Calculated properties

With r2SCAN shifted to the HSE06 gap, we obtain for LiAuSe in Fddd a calculated absorption onset relative to the band gap of 0.41 eV, a threshold energy for direct absorption of 10 per micrometer of 3.36 eV, an α_direct at λ = 589 nm of 0.00 per μm and an ideal solar cell efficiency η (thickness L = 0.5 μm, direct absorption) of 6.6 %.
With r2SCAN+rVV10 shifted to the HSE06 gap, we obtain for K2P2S6 in Immm a calculated absorption onset relative to the band gap of 0.28 eV, a threshold energy for direct absorption of 10 per micrometer of 3.57 eV, an α_direct at λ = 589 nm of 0.00 per μm and an ideal solar cell efficiency η (thickness L = 0.5 μm, direct absorption) of 6.1 %.